Cs2Gd7SiCl18 (R-3) was studied in r2SCAN+rVV10, where its Si 3p PDOS per atom integrated over occupied states equals 3.2, its centre of gravity of the occupied Si 3p states with respect to the top of the valence band equals -2.14 eV, its Cl 3p PDOS per atom integrated over occupied states equals 5.4 and its centre of gravity of the occupied Cl 3p states with respect to the top of the valence band equals -5.32 eV.